NiIr3 (P4/mmm) | PET-OMat-S (machine-learned potential) | lowest ω_opt(Γ) (< 0 if imaginary) 99.59 1/cm